First-principles data

Crystal & Space group & Case & Method & Full width at half-maximum (FWHM) of the defect-related PL band at 300 K [eV] & Defect electron-phonon coupling strength (Huang-Rhys S) \\
\hline
MgBeSi$_{2}$P$_{4}$ & I-4, #82 & Sn$_\text{P}$ center & the study of a defect (r2SCAN, along one configuration coordinate) & 0.29 & 6.4 \\
Te$_{2}$SeO$_{7}$ & Pmn2$_{1}$, #31 & Sc$_\text{Te}$ center & the study of a defect (r2SCAN+rVV10, along one configuration coordinate) & 0.67 & 17.5 \\